Within r2SCAN+D4, the (100) face of cubic copper tantalum telluride (Cu3TaTe4) (space group P-43m) is found to have a surface energy of 0.52 J/m2.